{"formula": "CdZnSe2", "sg": "P-4m2", "xc": "r2SCAN+rVV10", "energy of formation [eV per atom]": -0.76}
{"formula": "ErZrRuIr", "sg": "F-43m", "xc": "HSE06", "energy of formation [eV per atom]": -0.90}
{"formula": "W3MoAl4B4", "sg": "Amm2", "xc": "r2SCAN", "energy of formation [eV per atom]": -0.37}
{"formula": "Tl2Ga4Te9", "sg": "P4/m", "xc": "r2SCAN", "energy of formation [eV per atom]": -0.36}
{"formula": "Tl2CdZrSe4", "sg": "I-42m", "xc": "r2SCAN+rVV10", "energy of formation [eV per atom]": -0.89}
{"formula": "Y2Th2N3", "sg": "R-3m", "xc": "r2SCAN", "energy of formation [eV per atom]": -1.51}
{"formula": "CsTlTi4V6O24", "sg": "P2_1", "xc": "r2SCAN+U", "energy of formation [eV per atom]": -2.63}
{"formula": "tetragonal NiZn", "xc": "r2SCAN-L", "energy of formation [eV per atom]": -0.24}
{"formula": "Sr16NiGa4Si27", "sg": "P-6m2", "xc": "r2SCAN+rVV10", "energy of formation [eV per atom]": -0.47}
{"formula": "NaCaIn2S4", "sg": "Imma", "xc": "r2SCAN", "energy of formation [eV per atom]": -1.21}
{"formula": "SrGaO3", "sg": "Pm-3m", "xc": "r2SCAN", "energy of formation [eV per atom]": -2.19}
{"formula": "Y7ZrW4N16", "sg": "Pm", "xc": "r2SCAN", "energy of formation [eV per atom]": -1.45}
{"formula": "Y2InZrN2", "sg": "P6_3/mmc", "xc": "PBEsol", "energy of formation [eV per atom]": -1.42}
{"formula": "Cu24MgAl7S32", "sg": "P-43m", "xc": "r2SCAN", "energy of formation [eV per atom]": -0.62}
{"formula": "ScRe2", "sg": "P63/mmc", "xc": "r2SCAN", "energy of formation [eV per atom]": -0.38}
{"formula": "Co3IrGa4", "sg": "Im-3m", "xc": "PBEsol", "energy of formation [eV per atom]": -0.31}